Calculated properties

[r2SCAN+rVV10] Ti2MoHg (Fm-3m): net magnetic moment μ = 0.00 Bohr magnetons per atom
[r2SCAN] SrRuH8 (I4mm): computed Eg = 3.80 eV
[r2SCAN] Pb5Ru8O26 (R-3m): computed Eg = 0.00 eV
[HSE06] ordered Mg0.5Zn0.5BeTe2 (I-4): p-type Fermi surface complexity factor calculated with the HSE06 hybrid functional = 1.7, mh* in the lightest direction (HSE06) = 0.51 m_0, largest eigenvalue of the HSE06 hole effective mass tensor = 0.51 m_0, HSE06 minimum direct VB1–VB2 splitting near the VBM = 0.01 eV, assured Nv*K* for holes (HSE06) = 1.7, assured hole density-of-states effective mass (HSE06) = 0.74 m_0
[r2SCAN] K2MoTe2 (Cmce), (010) surface: surface energy per unit area = 0.14 J/m^2
[r2SCAN] Hf2TaNbC4 (I-4m2), (100) surface: workfunction = 3.33 eV
[r2SCAN] KPt (Pm-3m): density = 7.99 g/cm^3, formation energy with respect to competing phases = 832 meV per atom, atomization energy per atom = 2.69 eV atom⁻¹, Fermi-level density of states = 0.47 per eV per atom
[r2SCAN] GdScO3 (gadolinium scandium oxide) (Pnma): formation energy per atom = -3.81 eV atom⁻¹
[HSE06] PbGa2O4 (Ama2): net magnetic moment μ = 0.00 Bohr magnetons per atom
[r2SCAN] Mn2Al2Si (P4/nmm), (100) face: workfunction = 4.62 eV
[HSE06] SrCaTiGeO6 (I-4): volume per atom = 11.1 A^3/atom
[HSE06] ordered Cs0.25Rb0.75BaZrNbO6 (P-43m): computed Eg = 3.68 eV